DFT results

With r2SCAN, we obtain for the point defect Hg<sub>Ga</sub> in Cr<sub>3</sub>GaN in R-3m (1 in 7) a unit-cell edge length a of 5.382 Å, a unit-cell edge length c of 6.595 Å, a doped-site bond distance d<sub>avg</sub>, averaged over the 12 nearest neighbours of 2.756 Å and a ΔV/V (per-atom volumes) of 0.997 %. With vdW-DF-C09, we obtain for Ba<sub>4</sub>Ca<sub>4</sub>Zn<sub>3</sub>Cd in Cm (remark: doubtful: it includes the strain energy of another functional's geometry) a mixing energy relative to BaCaZn and BaCaCd in the Cmcm structure of 3.387 meV/atom. With PBEsol, we obtain for a (10-11) slab of aluminum (about 11 Å thick) a unit-cell edge length a of 2.840 Å, a unit-cell parameter b of 10.56 Å, a mean nearest-neighbor separation of 2.827 Å and a separation of the outermost nuclei along the surface normal of 9.028 Å. With PET-OMAD-S (machine-learned potential), we obtain for the point defect La<sub>i</sub><sup>0</sup> in LaRuNAs in P4/nmm (32-atom cell, from the pure elements) an E<sub>f</sub> of 1.48 eV. Calculations on the point defect Sb<sub>Cu</sub> in CaCuPtO<sub>4</sub> in Imma (1 in 4) with PBEsol0 yield a calculated maximum gap around the Fermi energy of 1.046 eV, a calculated gap between the highest occupied and lowest unoccupied levels of 0.000 eV, a total spin magnetic moment of the cell of 2 μ_B and a largest local spin magnetic moment μ<sub>spin</sub> of 0.692 μ_B. With HSE06, we obtain for Tl substituting for Al in In3GaAl2Sb6 in P2 (1 in 4) a substitution energy E<sub>sub</sub> of 0.76 eV. Calculations on the point defect Zn<sub>Cu</sub> in Cu<sub>2</sub>SnTe<sub>3</sub> in Cm (1 in 10) with LDA (remark: doubtful: it includes the strain energy of another functional's geometry) yield a substitution energy E<sub>sub</sub> of -0.16 eV. Experimentally, bulk Cu5Sn (phase not stated) has a band gap of 0 eV (metallic, no gap). With HSE06, we obtain for Cu<sub>5</sub>Sn (100) in Cmmm (3.8 Å film) a calculated band-gap energy of 0.00 eV. Calculations on Rb<sub>2</sub>NiAs<sub>2</sub> in Cmcm with r2SCAN0 yield a calculated maximum gap around the Fermi energy of 2.501 eV and a calculated gap between the highest occupied and lowest unoccupied levels of 2.501 eV. Calculations on the point defect Sc<sub>Sr</sub> in SrCa<sub>3</sub>O<sub>4</sub> in Pm-3m (1 in 4) with PBEsol (remark: doubtful: the moment doesn't fit the electron count, so bands are partly filled on this k-mesh) yield a total spin magnetic moment of the cell of 0.776 μ_B and a largest local spin magnetic moment μ<sub>spin</sub> of 0.093 μ_B. Calculations on BaPtBi<sub>3</sub> (010) in Pmn2<sub>1</sub> (13.1 Å film) with HSE06 yield a density of states within about 0.2 eV of the Fermi energy of 0.381 states/eV per atom. Calculations on a (110) slab of Pd<sub>3</sub>Te (about 14 Å thick) with PBEsol yield a density of states within about 0.2 eV of the Fermi energy of 0.448 states/eV per atom.